Crystal & Symmetry & Method & Volume [Å³ per atom] \\
\hline
Cd5PbSSe5 & R3 & DFT (PBEsol) & 29.0 \\
In2Pt2Ba & #139 & DFT (PBEsol) & 23.6 \\